1. CH2C(CH)OH* → CH2C(CH)O* + H* on Ru(0001): harmonic transition-state theory on optB88-vdW//rev-vdW-DF2 (remark: the same calculation in rev-vdW-DF2 missed its lab check on barriers) log10 of the forward rate constant in s⁻¹ at 200 °C 7.3, log10 of the forward rate constant in s⁻¹ at 300 °C 8.2, log10 of the forward rate constant in s⁻¹ at 400 °C 8.9, log10(k_rev/s⁻¹) at 300 °C, per site at unit coverages 5.1